Simulation summary

Crystal & Space group & Functional & Formation energy [eV/atom] \\
\hline
AuSbTe$_2$ & #65 & PBEsol & 0.0 \\